1. reaction of V(N(CH₃)₂)4 with AlH₃ in the gas phase to give VH(N(CH₃)₂)3 and AlH₂(N(CH₃)₂): ωB97X-D3(BJ) V-H distance (new bond, first product) 1.66 Å, Mayer bond order of the new V-H bond in the first product 0.94, Hirshfeld charge of V in the first product 0.36 e, newly formed Al–N bond distance in product 2 1.77 Å, Al–N Mayer bond order in the second product (new bond) 1.20, Hirshfeld partial charge q(Al) in the second product 0.49 e